Calculations on Ni6BC2 in P-62m, hexagonal with PBEsol yield an energy of formation of 0.10 eV/atom.
Calculations on MoHfN2 in P-3m1, trigonal with PBEsol yield an energy of formation of -1.11 eV/atom.
With optB88-vdW, we obtain for Ta3HfSi4 in Pmm2, orthorhombic (remark: doubtful: it includes the strain energy of another functional's geometry) an energy of formation of -0.22 eV/atom.
Calculations on tetragonal HfO2 with PBE yield an energy of formation of -3.41 eV/atom. When HfO2 (phase not stated) is measured, the formation enthalpy is -273.6 kcal/mol (298.15 K, combustion calorimetry).
Calculations on NbBiO4 in Cmmm, orthorhombic with r2SCAN (remark: doubtful: it includes the strain energy of another functional's geometry) yield an energy of formation of -2.08 eV/atom.
With PET-MAD-S 1.6 (machine-learned potential), we obtain for ScV2N2Cl in P-6m2 an energy of formation of -1.28 eV/atom.
Calculations on NiRuHf2 in P4/mmm, tetragonal with MACE-MPA-0 (machine-learned potential) yield an energy of formation of -0.60 eV/atom.
With PBEsol, we obtain for CuPt-ordered Ga2PAs in R3m an energy of formation of -0.35 eV/atom.
Calculations on CuO in P42/mmc, tetragonal with LDA yield an energy of formation of -0.77 eV/atom. Measurements on CuO (monoclinic, C2/c) find a formation enthalpy of -157.3 kJ/mol.
With PBEsol, we obtain for In3As2Sb in Cm, monoclinic (Cm-type order, 44% pairs of dissimilar atoms) an energy of formation of -0.13 eV/atom.
Calculations on ZrS2 in Fm-3m, cubic with PBEsol yield an energy of formation of -1.37 eV/atom. As measured, ZrS2 (P-3m1) has a formation enthalpy of -135.3 kcal/mol (298 K).
With PET-OMAD-S (machine-learned potential), we obtain for TiHfCN in Cm an energy of formation of -1.48 eV/atom.